Calculated properties

SevenNet-l3i5+D3(BJ) (machine-learned potential) run on Ti2Si3C5 (#160) (remark: without LO-TO splitting) finished: highest phonon wavenumber at q = 0 (without LO–TO splitting) = 894 cm-1